compound & symmetry & system & method & number of unpaired electrons per defect of charge +3 & number of unpaired electrons per defect of charge +1 & number of unpaired electrons per defect of charge 0 & number of unpaired electrons per defect of charge -1 & local magnetic moment on the H atom in charge state 0, within its PAW sphere [μ_B] \\
\hline
4H-SiC & P63mc & H on C's site, on the 2a site with 4 Si neighbours at a mean 1.89 Å & r2SCAN meta-GGA & 0.0 & 0.0 & 1 & 0.0 & -0.01 \\